compound	symmetry	case	experiment	method	remark	result
NiRuTa2Si2	R3m	neutral Si-on-Ni antisite defect (Si_Ni), 24-atom cell	-	SCAN+rVV10	-	net spin magnetisation per cell 0.001 μ_B; largest on-site spin moment 0.001 μ_B
Mg3Zn5S5Te3	P3m1	Sb substituting for Zn (site 5 of 5), 1 in 15	-	r2SCAN+D4	-	net spin magnetisation per cell 1 μ_B; largest on-site spin moment 0.396 μ_B
Pd5NiCo6Fe3	Cm	-	-	PBEsol	-	mean bond length at the Ni site for 12-fold coordination 2.571 Å; mean bond length at the Pd site for 12-fold coordination 2.607 Å
AlAg5	Pmmn	Ge dopant on an Al site (Ge_Al), 1 in 4	-	MS-B86bl	-	average DOS within approximately ±0.4 eV of the Fermi level 0.293 states/eV per atom
NiAs-type MgTe (11-20) surface	-	8.4 Å film	bulk MgTe (zincblende, F-43m): band gap 3.4 eV (direct, low temperature)	HSE06	-	theoretical VBM–CBM gap 2.6 eV
H2Ti6O13	C2/m	neutral vacant O site (Va_O) (site 4 of 7), 42-atom cell	-	r²SCAN	-	net spin magnetisation per cell 2 μ_B; largest on-site spin moment 0.520 μ_B
Pd3Sc3Mg2	P6_3/mcm	-	-	PBEsol	-	average DOS within approximately ±0.4 eV of the Fermi level 0.750 states/eV per atom
TiZrHf2O8	P-42m	neutral F interstitial (F_i), 24-atom cell	-	HSE06	doubtful	net spin magnetisation per cell 0.250 μ_B; largest on-site spin moment 0.029 μ_B
Al2GaBAs4	R3m	-	-	HSE06	-	theoretical largest eigenvalue gap in the neighborhood of the Fermi level 0.934 eV; theoretical energy separation between the highest filled and lowest empty states 0.934 eV
PdNbSi (0 1 0) surface	Pnma	5.6 Å film	-	HSE12s	-	theoretical VBM–CBM gap 0.0 eV
Mo10W3TiTa2	Pmmm	-	-	MACE-MPA-0 (machine-learned potential)	-	incompressibility 302 GPa
Mg2Pd3Sn2	R3m	neutral Mg-on-Pd antisite (site 1 of 3), 28-atom cell	-	LAK	-	average DOS within approximately ±0.4 eV of the Fermi level 0.364 states/eV per atom
InCuTe2 (1 0 0) surface	Pmn2_1	6.6 Å film	-	HISS+SOC	doubtful: it includes the strain energy of another functional's geometry	surface formation energy 0.3 J m-2
Ir3Fe	Pm-3m	Sn dopant on a Fe site (Sn_Fe), 1 in 8	-	LDA	-	spin polarisation near the Fermi level 6.56 %
InIr (1 0 0) surface	C2/m	12.0 Å film	-	HSE06	-	work function φ 4.1 eV
Mo10B4AsP	I422	-	-	r²SCAN	-	polycrystalline transverse sound velocity 3.670 km/s; θD from the mean sound velocity 525.2 K